Compound, System, Theory, Remark, Segregation energy from the tenth atomic layer to the second atomic layer (negative if favourable) [eV], Segregation energy from the tenth atomic layer to the fourth atomic layer (negative if favourable) [eV], Segregation energy from the tenth atomic layer to the sixth atomic layer (negative if favourable) [eV], Segregation energy from the tenth atomic layer to the eighth atomic layer (negative if favourable) [eV]
H-terminated InP(001)-(2×2), "neutral Cd atom on In's site, one H on each dimer, 1.39 nm² cell", RPBE//r2SCAN+rVV10, r2SCAN+rVV10 missed its lab check, -0.37, -0.33, -0.07, -0.05